Y9Al3N2 (yttrium aluminum nitride) (space group P-3m1, no. 164), neutral N_i defect, 28-atom supercell; TM; near-Fermi-level density of states (DOS, window half-width ≈ 0.4 eV) 0.542 states/eV per atom
TiSn3S2Se6 (space group Cm, no. 8); LDA; near-Fermi-level density of states (DOS, window half-width ≈ 0.4 eV) 0.290 states/eV per atom
Y3Zn2Si4 (space group C2/m); PBEsol; bulk modulus B0 99 GPa
Ta-Pt-Al-In compound Ta4Pt4Al3In (space group P-43m, no. 215); r2SCAN+SOC; volume 18.7 Å³ per atom
fluorite-type PtAl2 (space group Fm-3m), Mg substituting for Al, 1 in 16; HSE06; near-Fermi-level density of states (DOS, window half-width ≈ 0.4 eV) 0.329 states/eV per atom
Li2SrSiO4 (space group I-42m, no. 121), neutral Vac_Sr defect, 32-atom supercell; r²SCAN; total spin magnetic moment of the cell 1.999 Bohr magnetons; max. atomic spin moment ms 0.229 Bohr magnetons
FeTa2S6 (iron tantalum sulfide) (space group C2/m, no. 12), neutral Vac_Ta defect, 27-atom supercell; HSE06; near-Fermi-level density of states (DOS, window half-width ≈ 0.4 eV) 0.037 states/eV per atom; spin polarization ratio near the Fermi energy 45.28 %; total spin magnetic moment of the cell 7 Bohr magnetons; max. atomic spin moment ms 2.710 Bohr magnetons
Ni-In-Sn compound Ni3InSn5 (space group P6/mmm, no. 191), neutral N_i defect, 27-atom cell, chemical potentials of the pure elements; PBEsol (remark: doubtful: it relaxed to a cell whose proportions differ from the given one's by over 8%); formation energy 1.06 eV
ZrTaCSn (space group P-3m1, no. 164), O_C defect (next to 6 Zr), 1 out of 8; HSE06; near-Fermi-level density of states (DOS, window half-width ≈ 0.4 eV) 0.335 states/eV per atom
Zr2Sn (space group I4/mmm); LDA (remark: doubtful: the average over energy may be far from the value at the Fermi level itself, and can even change the other way); near-Fermi-level density of states (DOS, window half-width ≈ 0.4 eV) 0.904 states/eV per atom
LuCuO3 (lutetium copper oxide) (space group Pnma, no. 62), (100) surface, 12.2 Å thick layer; r²SCAN; conduction band minimum below the vacuum level 5.77 eV
W-Fe-Pt compound WFePt2 (space group I4/mmm, no. 139), (100) surface, 7.5 Å thick layer; r²SCAN (remark: doubtful: it includes the strain energy of another functional's geometry); surface energy per unit area 2.53 J/m^2
YSc6N7 (yttrium scandium nitride) (space group Immm, no. 71), C_N defect (site 2 of 4), C doping level: 14.3%; PBEsol; near-Fermi-level density of states (DOS, window half-width ≈ 0.4 eV) 0.142 states/eV per atom
BaCa2MgSe4 (barium calcium magnesium selenide) (space group Cmcm, no. 63), Cl_Se defect (next to 4 Ca), 1 out of 16; MS-PBEl (remark: doubtful: it includes the strain energy of another functional's geometry); substitution energy E_sub 0.51 eV
Ba3Sc2BiO9 (barium scandium bismuth oxide) (space group P-3m1, no. 164), Sr_Ba defect (site 2 of 2), 1 out of 6; mBEEF (remark: doubtful: it includes the strain energy of another functional's geometry); substitution energy E_sub 0.25 eV
SrPbCuO2F2 (space group Cmcm, no. 63); r²SCAN; calculated energy gap 0.00 eV
TaNiP (tantalum nickel phosphide) (space group Pnma, no. 62), (010) surface, 3.6 Å thick layer; PBEsol; surface energy per unit area 2.37 J/m^2
Ca-Pd-Ag compound Ca5Pd4Ag (space group P4/mmm, no. 123), (110) surface, 5.0 Å thick layer; HSE06 (remark: doubtful: it includes the strain energy of another functional's geometry); surface energy per unit area 0.64 J/m^2
CaPd2PAs (space group I4mm), (100) surface, 8.4 Å film; HSE06; calculated energy gap 0.00 eV
Ga8Te3Se3S2 (space group Cm), Cd substituting for Ga (site 4 of 8), 1 in 16; r2SCAN+D3(BJ); calculated largest energy gap near the Fermi level 0.803 eV; calculated energy gap between occupied and unoccupied states 0.000 eV
TaNbW2S8 (tantalum niobium tungsten sulfide) (space group P-6m2, no. 187), N_S defect (site 2 of 4), 1 out of 24; optB88-vdW; near-Fermi-level density of states (DOS, window half-width ≈ 0.4 eV) 0.400 states/eV per atom
YB6 (yttrium boride) (space group Pm-3m, no. 221), Re_Y defect, 1 out of 8; HSE06; substitution energy E_sub 6.35 eV
Hg2SnGeAsP3 (space group P1, no. 1); MACE-MPA-0+D3(BJ) (machine-learned potential); formation enthalpy 0.06 eV per atom
Au2Sn3 (space group R-3c), (10-11) surface, 11.7 Å film; HSE06; calculated energy gap 0.00 eV
rhombohedral BiFeO3 (space group R3c), Pt substituting for Fe, 1 in 8; HSE06; calculated largest energy gap near the Fermi level 1.912 eV; calculated energy gap between occupied and unoccupied states 0.000 eV; total spin magnetic moment of the cell 4 Bohr magnetons; max. atomic spin moment ms 4.122 Bohr magnetons
NaAgTl2F6 (sodium silver thallium fluoride) (space group R3, no. 146), O_F defect (2-fold site), 1 out of 18; PBEsol; substitution energy E_sub 2.44 eV
Au-Ag-Ga compound Au8Ag3Ga2 (space group Cmmm, no. 65), neutral Au_Ag defect (10-fold site), 26-atom supercell; r²SCAN; near-Fermi-level density of states (DOS, window half-width ≈ 0.4 eV) 0.298 states/eV per atom
FeSeS (space group P213, no. 198); PET-OMat-S (machine-learned potential); GH 105.5 GPa; E_VRH 252.3 GPa; elastic modulus C11 330.9 GPa; elastic modulus C12 41.67 GPa; elastic modulus C44 85.32 GPa; Poisson's ratio from the Hill-averaged bulk and shear moduli 0.195
V-Ni compound V2Ni13 (space group P-1, no. 2), (100) surface, 8.5 Å thick layer; PET-OMat-S (machine-learned potential); surface energy per unit area 2.49 J/m^2
BaAg2GeS4 (001) (space group I222, no. 23), 8.0 Å thick layer; r²SCAN; calculated energy gap 2.12 eV; vs lab value: bulk BaAg2GeS4 (tetragonal, I-42m): band gap = 2.02 eV
Ti-Ru-Fe-Al compound TiRuFeAl (space group F-43m, no. 216); r²SCAN; near-Fermi-level density of states (DOS, window half-width ≈ 0.2 eV) 0.766 states/eV per atom; avg. Fermi velocity vF 2.331 10⁵ m/s; spin polarization ratio near the Fermi energy -84.12 %; elastic modulus C11 173.4 GPa; elastic modulus C12 162.5 GPa; elastic modulus C44 -206.8 GPa
SiGe (space group P63mc, no. 186), vanadium atom occupying a Si lattice site (site 1 of 3), 1 out of 18; r²SCAN; cell parameter a 3.910 Å; lattice constant c 19.50 Å; average distance from the impurity site to the 4 nearest atoms 2.462 Å; volume change per atom 1.000 %